First-principles data

Calculations on adsorbed HCN on Al-terminated NiAl(100) with detailed balance with unit sticking on RPBE//rev-vdW-DF2 (remark: the same calculation in rev-vdW-DF2 missed its lab check on binding energies) yield a log10 k_des (s⁻¹) at 200 °C of -0.7, a log10 k_des (s⁻¹) at 300 °C of 2.4 and a log10 k_des (s⁻¹) at 400 °C of 4.6.
Calculations on an N atom (bonded to H, C and Si, and to Al of the surface; one of 2 alike) of intact adsorbed SiH2(NHtBu)2 on bare α-Al2O3(0001) (coverage 0.73 per nm²) with HSE06 ΔSCF on r²SCAN+rVV10 geometries (remark: not checked against measurements; partly dissociated, with a bond stretched by over 18%; a bond of the surface opens) yield a core-level N 1s binding-energy shift (relative to N bonded to H, C and Si in gaseous SiH2(NHtBu)2) of -0.08 eV.
With HISS, we obtain for B on Si's site next to Ge on Si's site in alpha-quartz SiO2 (P3221) (net spin 1 μB at charge -2 and 0 μB at charge -3, in a metastable form at charge -2) (remark: it has rearranged away from the named sites; one charge is never the lowest (negative U); the pair isn't bound at some charges; an unsure charge correction; such values missed their lab check) an E_rel (q = -2, from the q = -3 geometry) of 1.47 eV, a Huang–Rhys S of the final charge state -2 after a vertical transition at the geometry of charge state -3 of 35, a ħω_eff, charge state q = -2, along the -2/-3 configuration coordinate of 35 meV, an E_rel (q = -3, from the q = -2 geometry) of 1.60 eV, a Huang–Rhys S of the final charge state -3 after a vertical transition at the geometry of charge state -2 of 37 and a ħω_eff, charge state q = -3, along the -2/-3 configuration coordinate of 37 meV.
With PBE0-D3(BJ)/SMD//B3LYP-D4, we obtain for the aqueous cleavage of the Si-O bond of SiF3-OGa(OH)2(H2O) (a cluster model of a silicate of Ga) by water (3 further explicit waters, in pure water, associative path) (remark: this method missed its lab check; includes the metal's uptake of water; the metal may hold too few waters; forms with a further bridge, which can be much lower, were left out) a ΔG(separated reactants → product complex) at 25 °C of 2.0 kJ mol⁻¹.
Calculations on the reaction O-H* + SiH(NMe2)3 → O-SiH(NMe2)2* + HNMe2 (first ligand exchange) on Ge(100)-(2×1) with OH-Ge-Ge-H dimers, all oriented the same way along the row (slab model with a 1.28 nm² lateral cell) with transition-state theory on HSE06-D3(BJ)//r²SCAN+rVV10 (remark: r2SCAN+rVV10 missed its lab check on barriers) yield a common logarithm of the rate constant in s⁻¹ for the adsorbed reactant to cross the barrier at 100 °C of 2.3, a common logarithm of the rate constant in s⁻¹ for the adsorbed reactant to cross the barrier at 200 °C of 4.5, a common logarithm of the rate constant in s⁻¹ for the adsorbed reactant to cross the barrier at 300 °C of 5.9 and a common logarithm of the rate constant in s⁻¹ for the adsorbed reactant to cross the barrier at 400 °C of 6.8.
Calculations on HI_ads → H_ads + I_ads on I-precovered Mo(321), with 6.3 × 10^14 I atoms/cm² already on the surface (slab area 1.11 × 10⁻¹⁴ cm² per cell) with rev-vdW-DF2 (remark: this method missed its lab check on clean surfaces' barriers) yield an activation barrier for the back reaction starting from separately adsorbed products of 1.93 eV.
Calculations on an individual lead adatom on the surface of monolayer 1T-SnS2 with HSE06//r²SCAN+rVV10 (remark: the same calculation in r2SCAN+rVV10 missed its lab check on barriers; may depend on the cell and k-mesh) yield an E_a for hopping along the fast-diffusion direction of 0.543 eV.
With DD-PBE0 on HSE06 geometries, we obtain for a Ga–In defect pair (Ga_Sn–In_Sn) in cassiterite (stannic oxide) (charge -1, spin 1/2, about Cs symmetry, nucleus: Sn with 6 O at 2.02 to 2.10 Å, 3.77 Å from the atom with the most spin) (remark: the isotropic part lacks core polarization) a Fermi contact term of the ¹¹⁹Sn hyperfine interaction of 11.6 MHz and an anisotropic part (A∥ − a)/2 of the ¹¹⁹Sn hyperfine interaction of -0.42 MHz.
With rev-vdW-DF2, we obtain for the reaction Ru(acac)2(CO)2* → Ru(acac)(CO)2* + acac* on Ru(0001) precovered with 23.9 B per nm² (1.59 nm² cell, acac: acetylacetonate) (remark: this method missed its lab check on clean surfaces' barriers; the surface itself rearranges; the search may have missed a lower arrangement of the layer; only an estimate, as no saddle converged) an intrinsic activation energy of the surface step, from the adsorbed reactant of 1.83 eV and a transition-state energy referenced to the vapour-phase reactant of -0.14 eV.
With HSE06 on r²SCAN+rVV10 geometries, we obtain for wurtzite Al0.75Sc0.25N with Be on 8.33% of the cation sites and O on 8.33% of the anion sites (stress-free, one quasi-random Al32Sc12Be4N44O4 cell, lowest unconstrained path found for polarization reversal in 48 formula units) (remark: not checked against measurements) a barrier height for polarization switching of 63.6 meV per formula unit.
With r²SCAN+rVV10, we obtain for initially bare Si(111), with adatoms and rest atoms (2×2), after adsorbing 11.7 Cl per nm² (1.53 nm² cell) (remark: a rebuilt layer, which a real surface needn't reach; from a provisional projection) an initial-state average ICOHP of the back bonds to Si left unbroken, for surface Si that gains 1 added Cl neighbours of -5.17 eV and an avg. ICOHP (Si–Si back bonds, intact), after modification, surface Si bound to 1 added Cl of -5.53 eV.
With ωB97M-V/SMD//B3LYP-D4, we obtain for hydrolysis of the Si–O bond in the SiO2 cluster model Si(OH)2F-OSiH3 by H2O in aqueous solution (1 extra explicit H2O, pure water, associative mechanism) (remark: this method missed its lab check) a ΔG‡ at 25 °C (maximum rise in G from the reactants or any prior minimum) of 80.7 kJ mol⁻¹ and a common logarithm of the transition-state theory (TST) rate per bond per second in pure water at 25 °C of -1.3.
With RPBE//r²SCAN+rVV10, we obtain for the reaction H(g) → H(surface) on initially bare β-Si3N4(10-10), after adsorbing 1.5 H per nm² (1.32 nm² cell) (remark: not checked against measurements) a mean ΔE_rxn from zero up to this coverage of -3.73 eV.
Calculations on the conversion of Br2 and AlCl2(PH2)(H2O) to PH2Br and AlBrCl2(H2O) in an aqueous medium (in pure water, 1 M undissociated molecules, continuum solvation only) with r²SCAN-D4/SMD//B3LYP-D4 (remark: checked against only a few measurements) yield a free-energy change ΔG from reactants to products at 25 °C of -227.9 kJ mol⁻¹.
Calculations on CHC on the Ni-terminated (100) surface of δ-Ni2Si (axes b < a < c) bearing 15.3 Si atoms per nm² (slab area 1.05 × 10⁻¹⁴ cm² per cell) with r²SCAN+rVV10//rev-vdW-DF2 (remark: the same calculation in rev-vdW-DF2 missed its lab check on clean surfaces) yield an E_form using CH4 gas and H2 gas as references of 3.22 eV and an E_ads − E_ads(clean surface), positive if weaker of -0.26 eV.
Calculations on the product complex of the gas-phase ligand exchange Cu(iPr-amd) + SiH(CH3)3 → CuH + Si(CH3)3(N(C(CH3)(NCH(CH3)2))(CH(CH3)2)) (singlet; iPr-amd: N,N'-diisopropylacetamidinate) with r²SCAN-D4//ωB97X-D3(BJ) (remark: not checked against measurements) yield a H_rel (298 K, separated reactants as zero) of -146.1 kJ mol⁻¹.